Computed values

Within rev-vdW-DF2, the band of the bend of OH bonded to Hf and O (the higher in wavenumber of 2 such; one mode per cell) at the reacting site after the step O-HfCl3* + H2O2 → O-HfCl2(OOH)* + HCl (earlier: HfCl4 binds at O-H and loses Cl as HCl) on OH-terminated α-cristobalite SiO2(101) with 4.9 single Si-OH groups per nm² (cell area 1.6 nm²) (remark: such values missed their lab check in r2SCAN+rVV10; the product may have lower forms) is found to have a harmonic vibrational wavenumber ν̃ of 1232 1/cm.